Simulation summary

* sodium chromium fluoride NaCrF₄ (P2₁/c, monoclinic): r2SCAN+U magnetic moment per atom 0.00 μB per atom
* hafnium titanium oxide HfTiO₄ (P4̄2₁m, tetragonal): r2SCAN magnetic moment per atom 0.00 μB per atom
* MgCr2O4 (Fd-3m): PBEsol magnetic moment per atom 0.00 μB per atom
* silver zirconium selenide Ag₄ZrSe₄ (I4̄2m, tetragonal): r2SCAN magnetic moment per atom 0.00 μB per atom